Cu(IO3)2 (#4) by r²SCAN+U+rVV10 → average volume per atom 14.1 Å³ per atom
BaSn3S4 (#11) by the Wannier-Mott model (on r²SCAN's masses and permittivity) (remark: by the Wannier-Mott model) → S1 exciton binding energy on the G₀W₀ band structure 0.0379 eV